DFT results

Cs2Li2Al3Cl13 (P1) by PBEsol, harmonic -> lowest Γ-point optical phonon frequency (PBEsol, negative if imaginary) 25 1/cm, GGA-PBEsol frequency of the top Gamma-point phonon excluding the LO shift 515 1/cm, PBEsol frequency of the softest cell-doubling mode (negative values denote imaginary modes) 18 1/cm, most negative phonon frequency (PBEsol, 0 if no imaginary modes) 0 1/cm, maximum phonon frequency (PBEsol) 530 1/cm, centroid of the PBEsol phonon density of states 180 1/cm